Formula & System & Method & Remark & Result \\
\hline
Mo((CH3)3CN)2(N(CH3)2)2 adsorbed on Mo(321) precovered with 9.0 NH per nm² & 1.67 nm² cell & optB88-vdW//rev-vdW-DF2 & the same calculation in rev-vdW-DF2 missed its lab check on clean surfaces; the layer rearranges into a higher form than its reference, and a lower one may exist; it may split as it lands; the search may have missed a lower arrangement of the layer & Ead (negative = bound) -2.39 eV \\
zb-ZnO:Mn with Mn on 25% of cation sites & stress-free, one quasi-random Zn36Mn12O48 cell & HSE06 on r²SCAN+rVV10 geometries & not checked against measurements; an electronic state is unsure; a structure has almost no gap, so the k-mesh may be too coarse & energy above the wurtzite phase 23.9 meV per formula unit \\